DFT results

RPBE//rev-vdW-DF2 predicts that an adlayer of N(CH3)2 on Mo(321) (1.11 nm² cell) has an adsorbate formation energy, averaged over all adsorbates at 0.9/nm², with respect to CH₄(g), NH₃(g) and H₂(g) of 1.08 eV, an adsorbate formation energy, averaged over all adsorbates at 1.8/nm², with respect to CH₄(g), NH₃(g) and H₂(g) of 1.07 eV, an adsorbate formation energy, averaged over all adsorbates at 2.7/nm², with respect to CH₄(g), NH₃(g) and H₂(g) of 1.06 eV, an adsorbate formation energy, averaged over all adsorbates at 3.6/nm², with respect to CH₄(g), NH₃(g) and H₂(g) of 1.25 eV, an adsorbate formation energy, averaged over all adsorbates at 4.5/nm², with respect to CH₄(g), NH₃(g) and H₂(g) of 1.65 eV and an adsorbate formation energy, averaged over all adsorbates at 5.4/nm², with respect to CH₄(g), NH₃(g) and H₂(g) of 2.07 eV. r2SCAN+rVV10//rev-vdW-DF2 gives CH₃C* on Ru(10-11) (in-plane cell area 0.93 nm²) (remark: a forced packing, past saturation) a mean energy of formation per adsorbate from CH₄(g) and H₂(g) at 11.9 per nm² of 1.79 eV. rev-vdW-DF2 predicts that an adlayer of atomic P on Ir(111) (1.03 nm² cell) has a mean energy of formation per adsorbate from PH₃(g) and H₂(g) at 13.6 per nm² of -1.24 eV, a mean energy of formation per adsorbate from PH₃(g) and H₂(g) at 15.5 per nm² of -1.02 eV and a mean energy of formation per adsorbate from PH₃(g) and H₂(g) at 17.4 per nm² of -0.82 eV. rev-vdW-DF2 predicts that an adlayer of Cp on Si-terminated C54-TiSi2(111) (in-plane cell area 1.82 nm²) (remark: not checked against measurements; a forced packing, past saturation) has a mean energy of formation per adsorbate from CH₄(g) and H₂(g) at 6.6 per nm² of 6.93 eV. r2SCAN+rVV10//rev-vdW-DF2 gives an adlayer of NH2 on Ni/Si-terminated NiSi(010) (axes b < a < c) (1.16 nm² cell) (remark: not checked against measurements; the surface itself rearranges) a mean energy of formation per adsorbate from NH₃(g) and H₂(g) at 12.1 per nm² of -0.51 eV. RPBE//rev-vdW-DF2 predicts that O/MoSi₂(110) (atomic adlayer, tetragonal substrate, Mo/Si termination) (in-plane cell area 1.25 nm²) (remark: not checked against measurements; lies above a mixture of thinner and denser layers in rev-vdW-DF2) has an E_f per adsorbate at 8.0 nm⁻² (average, referenced to O₂(g)) of -2.69 eV. RPBE//rev-vdW-DF2 predicts that an adlayer of CHC on Si-terminated CoSi2(111) (1.12 nm² cell) (remark: not checked against measurements; the surface itself rearranges; may be far too high, as forms that rebuild the surface were set aside) has a mean energy of formation per adsorbate from CH₄(g) and H₂(g) at 15.2 per nm² of 4.75 eV.